First-principles data

Crystal; Case; Theory; Remark; Result
layered hexagonal (held flat) AlN with La on 16.7% of the cation sites; clamped to the wurtzite phase's (0001) plane at +3% biaxial strain, one quasi-random Al40La8N48 cell; r²SCAN+rVV10; -; "mean Bader charge of Al 2.49 e; mean Bader charge of La 1.81 e; mean Bader charge of N -2.38 e"
wurtzite AlN with Mg on 16.7% of the cation sites and Ta on 8.33% of the cation sites; (0001) film at 0% biaxial strain, one quasi-random Al36Mg8Ta4N48 cell; r²SCAN+rVV10; -; "mean Bader charge of Al 2.50 e; mean Bader charge of Mg 1.70 e; mean Bader charge of Ta 2.50 e; mean Bader charge of N -2.36 e"
rock salt-type Al0.67Sc0.33N:Ca,Hf (2.08% Ca, 2.08% Hf, relative to all cations); unstressed, disorder represented by a single Al30Sc16HfCaN48 quasirandom cell; r²SCAN+rVV10; -; "mean Bader charge of Al 2.52 e; mean Bader charge of Sc 1.89 e; mean Bader charge of Ca 1.36 e; mean Bader charge of Hf 2.42 e; mean Bader charge of N -2.28 e"
Y-doped layered hexagonal Al0.83Sc0.17N (16.7% of cation sites, layers held flat); unstressed, disorder represented by a single Al32Sc8Y8N48 quasirandom cell; r²SCAN+rVV10; -; "mean Bader charge of Al 2.50 e; mean Bader charge of Y 1.96 e; mean Bader charge of Sc 1.89 e; mean Bader charge of N -2.31 e"
AlN (wurtzite), Lu content 33.3% of cation sites; (0001) layer biaxially strained by -3%, one Al32Lu16N48 quasirandom cell, no configurational averaging; r²SCAN+rVV10; -; "mean Bader charge of Al 2.49 e; mean Bader charge of Lu 1.90 e; mean Bader charge of N -2.29 e"
layered hexagonal phase of Al0.75Sc0.25N containing calcium at 4.17% and zirconium at 4.17% of the cation sites, constrained to stay flat; unstressed, disorder represented by a single Al32Sc12Zr2Ca2N48 quasirandom cell; r²SCAN+rVV10; -; "mean Bader charge of Al 2.51 e; mean Bader charge of Zr 2.31 e; mean Bader charge of Sc 1.88 e; mean Bader charge of Ca 1.39 e; mean Bader charge of N -2.30 e"
Zn-doped wurtzite Al0.75Sc0.25N with 12.5% cation substitution and compensating N vacancies on 4.17% of N sites; unstressed, disorder represented by a single Al30Sc12Zn6N46 quasirandom cell; r²SCAN+rVV10; -; "mean Bader charge of Al 2.49 e; mean Bader charge of Zn 1.03 e; mean Bader charge of Sc 1.88 e; mean Bader charge of N -2.25 e"
antipolar orthorhombic Pbca ZrO2 with an aluminum cation fraction of 6.25% and a compensating oxygen-vacancy concentration of 1.56% of O sites; εxx = εyy = -3% referred to the polar phase's (001) plane, this phase's own lowest-energy orientation, one SQS realization, Zr30Al2O63; r²SCAN+rVV10; -; "mean Bader charge of Al 2.59 e; mean Bader charge of Zr 2.68 e; mean Bader charge of O -1.36 e"
polar orthorhombic (Pca21) ZrO2 with Al on 12.5% of the cation sites, Ge on 6.25% of the cation sites and compensating vacancies on 3.12% of the O sites; stress-free, one quasi-random Zr26Al4Ge2O62 cell; r²SCAN+rVV10; the polar phase is strongly distorted; "mean Bader charge of Al 2.59 e; mean Bader charge of Zr 2.68 e; mean Bader charge of Ge 2.52 e; mean Bader charge of O -1.37 e"
B1-phase Al0.75Sc0.25N with Lu occupying 8.33% of cation sites; unstressed, disorder represented by a single Al32Sc12Lu4N48 quasirandom cell; r²SCAN+rVV10; -; "mean Bader charge of Al 2.52 e; mean Bader charge of Sc 1.89 e; mean Bader charge of Lu 1.93 e; mean Bader charge of N -2.31 e"
Al0.67Sc0.33N (wurtzite), Ga content 8.33% of cation sites; (0001) layer biaxially strained by 0%, one Al28Sc16Ga4N48 quasirandom cell, no configurational averaging; r²SCAN+rVV10; -; "mean Bader charge of Al 2.49 e; mean Bader charge of Sc 1.88 e; mean Bader charge of Ga 1.63 e; mean Bader charge of N -2.22 e"
B1-phase Al0.75Sc0.25N with Ga occupying 16.7% of cation sites; unstressed, disorder represented by a single Al28Sc12Ga8N48 quasirandom cell; r²SCAN+rVV10; -; "mean Bader charge of Al 2.53 e; mean Bader charge of Sc 1.90 e; mean Bader charge of Ga 1.73 e; mean Bader charge of N -2.24 e"
AlN (wurtzite), Gd content 33.3% of cation sites; (0001) layer biaxially strained by +1%, one Al32Gd16N48 quasirandom cell, no configurational averaging; r²SCAN+rVV10; -; "mean Bader charge of Al 2.48 e; mean Bader charge of Gd 1.86 e; mean Bader charge of N -2.27 e"
Al0.67Sc0.33N (wurtzite), La content 8.33% of cation sites; (0001) layer biaxially strained by -2%, one Al28Sc16La4N48 quasirandom cell, no configurational averaging; r²SCAN+rVV10; -; "mean Bader charge of Al 2.49 e; mean Bader charge of Sc 1.87 e; mean Bader charge of La 1.78 e; mean Bader charge of N -2.22 e"
magnesium- and silicon-codoped wurtzite AlN, with 8.33% and 8.33% of cation sites occupied, respectively; (0001) layer biaxially strained by +2%, one Al40Mg4Si4N48 quasirandom cell, no configurational averaging; r²SCAN+rVV10; -; "mean Bader charge of Al 2.50 e; mean Bader charge of Mg 1.70 e; mean Bader charge of Si 3.12 e; mean Bader charge of N -2.48 e"
rock salt-type AlN:B,Lu (8.33% B, 8.33% Lu, relative to all cations); unstressed, disorder represented by a single Al40B4Lu4N48 quasirandom cell; r²SCAN+rVV10; -; "mean Bader charge of Al 2.53 e; mean Bader charge of Lu 1.95 e; mean Bader charge of B 2.25 e; mean Bader charge of N -2.46 e"
hexagonal wurtzite AlN containing lanthanum on 25% of cation sites, arranged as whole columns along [0001]; fully relaxed Al36La12N48 supercell; r²SCAN+rVV10; -; "mean Bader charge of Al 2.48 e; mean Bader charge of La 1.82 e; mean Bader charge of N -2.31 e"
Ga-doped layered hexagonal Al0.67Sc0.33N (16.7% of cation sites, layers held flat); epitaxially strained to the (0001) plane of the wurtzite phase at +3% biaxial strain, single Al24Sc16Ga8N48 SQS; r²SCAN+rVV10; -; "mean Bader charge of Al 2.51 e; mean Bader charge of Sc 1.87 e; mean Bader charge of Ga 1.69 e; mean Bader charge of N -2.16 e"
La-doped layered hexagonal Al0.67Sc0.33N (4.17% of cation sites, layers held flat); unstressed, disorder represented by a single Al30Sc16La2N48 quasirandom cell; r²SCAN+rVV10; -; "mean Bader charge of Al 2.50 e; mean Bader charge of Sc 1.88 e; mean Bader charge of La 1.76 e; mean Bader charge of N -2.26 e"
monoclinic HfO2 of space group P21/c doped with Al (6.25% of cation sites) and Y (6.25% of cation sites), compensated by vacancies on 3.12% of O sites; unstressed, disorder represented by a single Hf28Al2Y2O62 quasirandom cell; r²SCAN+rVV10; -; "mean Bader charge of Al 2.59 e; mean Bader charge of Hf 2.71 e; mean Bader charge of Y 2.24 e; mean Bader charge of O -1.38 e"
zincblende AlN with 16.7% Dy cation substitution; unstressed, disorder represented by a single Al40Dy8N48 quasirandom cell; r²SCAN+rVV10; -; "mean Bader charge of Al 2.48 e; mean Bader charge of Dy 1.85 e; mean Bader charge of N -2.38 e"
charge-compensated Al/Sc co-doped polar orthorhombic ZrO2 (Pca2_1) with Al on 6.25% and Sc on 6.25% of cation sites and vacancies on 3.12% of O sites; unstressed, disorder represented by a single Zr28Al2Sc2O62 quasirandom cell; r²SCAN+rVV10; a more distorted form of the stress-free polar phase is lower; "mean Bader charge of Al 2.58 e; mean Bader charge of Zr 2.68 e; mean Bader charge of Sc 2.13 e; mean Bader charge of O -1.36 e"
t-phase Hf0.5Zr0.5O2 (space group P42/nmc) with 12.5 cation% Al and 12.5 cation% Ta; unstressed, disorder represented by a single Hf12Zr12Al4Ta4O64 quasirandom cell; r²SCAN+rVV10; the tetragonal cell is distorted, and is tetragonal only on average; "mean Bader charge of Al 2.59 e; mean Bader charge of Hf 2.72 e; mean Bader charge of Zr 2.69 e; mean Bader charge of Ta 3.03 e; mean Bader charge of O -1.37 e"
magnesium- and silicon-codoped wurtzite AlN, with 16.7% and 16.7% of cation sites occupied, respectively; unstressed, disorder represented by a single Al32Mg8Si8N48 quasirandom cell; r²SCAN+rVV10; -; "mean Bader charge of Al 2.50 e; mean Bader charge of Mg 1.69 e; mean Bader charge of Si 3.15 e; mean Bader charge of N -2.47 e"